1. La3Ga2Ge4 (C2/m): PBEsol electronic density of states near the Fermi level (within about 0.2 eV) 0.457 states/eV per atom, Hill shear modulus 29.83 GPa, Hill-averaged Young's modulus 78.46 GPa, ν (Hill average) 0.315, longitudinal acoustic velocity (polycrystalline average) 4.023 km s⁻¹, transverse elastic wave velocity in the polycrystal 2.090 km s⁻¹
2. Mn2IrN (P-6m2): LDA electronic density of states near the Fermi level (within about 0.2 eV) 1.026 states/eV per atom, average electron speed at the Fermi level 2.994 10⁵ m/s
3. Zr2CoGa3, (10-10) slab, approximately 9 Å thick, indexed in the unit cell of the ordered structure: LDA electronic density of states near the Fermi level (within about 0.2 eV) 0.909 states/eV per atom
4. (100) Ni8Sb surface (I4/mmm), thickness t = 11.3 Å: r2SCAN electronic density of states near the Fermi level (within about 0.2 eV) 1.147 states/eV per atom, degree of spin polarisation around EF -61.84 %, maximum site-projected spin moment 0.852 μ_B
5. (001) ZrPd2Cu surface (Pmmn), thickness t = 9.7 Å: r²SCAN+rVV10 electronic density of states near the Fermi level (within about 0.2 eV) 0.540 states/eV per atom
6. (11-20) FeCo3Ni3 surface (R3m), thickness t = 4.9 Å: optPBE-vdW electronic density of states near the Fermi level (within about 0.2 eV) 1.295 states/eV per atom, degree of spin polarisation around EF -74.29 %, maximum site-projected spin moment 2.875 μ_B
7. TiPd2, (001) slab, thickness ≈ 9 Å: vdW-DF3-opt2 electronic density of states near the Fermi level (within about 0.2 eV) 0.964 states/eV per atom
8. Nb2WRuO8 (Cmmm), (010) surface, 10.3 Å film: vdW-DF3-opt2 electronic density of states near the Fermi level (within about 0.2 eV) 0.583 states/eV per atom
9. (100) Pd3Ni7 surface (C2/m), thickness t = 12.7 Å: HSE06 electronic density of states near the Fermi level (within about 0.2 eV) 0.266 states/eV per atom, degree of spin polarisation around EF -22.10 %, maximum site-projected spin moment 1.244 μ_B
10. Zr2Al3, (110) film, about 9 Å thick ({210} on the underlying cubic axes), with Ga for the outermost Al: HSE06 electronic density of states near the Fermi level (within about 0.2 eV) 0.520 states/eV per atom
11. Y2IrNi (P21/m): HSE12+SOC electronic density of states near the Fermi level (within about 0.2 eV) 0.396 states/eV per atom
12. Cu3In (P63/mmc), (0001) surface, 6.4 Å film: PBEsol electronic density of states near the Fermi level (within about 0.2 eV) 0.409 states/eV per atom
13. (101) ordered NbW0.2Mo0.8 surface (P4/mmm), thickness t = 6.3 Å: PBEsol (remark: doubtful) electronic density of states near the Fermi level (within about 0.2 eV) 1.010 states/eV per atom
14. Zr2TaGe2 (P4/mbm), (100) surface, 10.4 Å film: N12 electronic density of states near the Fermi level (within about 0.2 eV) 0.883 states/eV per atom
15. FeCo3Ga2 (P4/mmm): vdW-DF-cx electronic density of states near the Fermi level (within about 0.2 eV) 0.485 states/eV per atom, degree of spin polarisation around EF 17.62 %, maximum site-projected spin moment 2.845 μ_B
16. HfVGa (P4/nmm): PBEsol electronic density of states near the Fermi level (within about 0.2 eV) 0.857 states/eV per atom
17. Rh4Pd (Immm): r2SCAN electronic density of states near the Fermi level (within about 0.2 eV) 1.414 states/eV per atom
18. EuRh2Ge2 (I4/mmm), (100) surface, 8.2 Å film: HSE06 electronic density of states near the Fermi level (within about 0.2 eV) 0.322 states/eV per atom, degree of spin polarisation around EF 11.35 %, maximum site-projected spin moment 6.994 μ_B
19. MgGa2, (0001) slab, thickness of about 10 Å, with substitution of the outermost Ga by Sn: r2SCAN electronic density of states near the Fermi level (within about 0.2 eV) 0.316 states/eV per atom
20. (110) Y4ScCu5 surface (P4/mmm), thickness t = 7.2 Å: r2SCAN (remark: doubtful) electronic density of states near the Fermi level (within about 0.2 eV) 0.797 states/eV per atom
21. (010) BaCaZn surface (C2/m), thickness t = 4.4 Å: HSE06 electronic density of states near the Fermi level (within about 0.2 eV) 1.197 states/eV per atom
22. (0001) Ti6Bi2N surface (P-3m1), thickness t = 4.8 Å: HSE06 electronic density of states near the Fermi level (within about 0.2 eV) 0.763 states/eV per atom
23. HfZr4Zn (P4/mmm): PBEsol electronic density of states near the Fermi level (within about 0.2 eV) 1.209 states/eV per atom, Hill shear modulus 33.49 GPa, Hill-averaged Young's modulus 90.57 GPa, elastic modulus C11 148.6 GPa, elastic modulus C12 58.58 GPa, elastic modulus C13 95.32 GPa
24. VMo (P4/nmm), (110) surface, 10.8 Å film: LDA electronic density of states near the Fermi level (within about 0.2 eV) 0.930 states/eV per atom
25. NbV2Mo (P4/mmm), (110) surface, 8.7 Å film: PBEsol electronic density of states near the Fermi level (within about 0.2 eV) 1.170 states/eV per atom
26. Y3GaSe2 (Immm), (010) surface, 11.5 Å film: PBEsol electronic density of states near the Fermi level (within about 0.2 eV) 0.316 states/eV per atom
27. (110) MoMn2Ga surface (Fm-3m), thickness t = 4.1 Å: r2SCAN (remark: doubtful) electronic density of states near the Fermi level (within about 0.2 eV) 0.897 states/eV per atom, degree of spin polarisation around EF 1.87 %, maximum site-projected spin moment 3.756 μ_B
28. Ag2Cu4Al (R3m): rVV10 electronic density of states near the Fermi level (within about 0.2 eV) 0.300 states/eV per atom
29. Ti2NbSi6 (C222): rev-vdW-DF2 electronic density of states near the Fermi level (within about 0.2 eV) 0.308 states/eV per atom
30. (11-20) PdNiF2 surface (R-3m), thickness t = 5.7 Å: BLYP electronic density of states near the Fermi level (within about 0.2 eV) 1.006 states/eV per atom, degree of spin polarisation around EF -34.93 %, maximum site-projected spin moment 1.540 μ_B
31. Sc2TiZn6 (P6/mmm): PBEsol electronic density of states near the Fermi level (within about 0.2 eV) 0.735 states/eV per atom, degree of spin polarisation around EF -9.01 %, Hill shear modulus 65.42 GPa, Hill-averaged Young's modulus 160.0 GPa, elastic modulus C11 214.3 GPa, elastic modulus C12 52.86 GPa
32. Ca2BiS (R-3m): PBEsol electronic density of states near the Fermi level (within about 0.2 eV) 0.312 states/eV per atom, average electron speed at the Fermi level 6.453 10⁵ m/s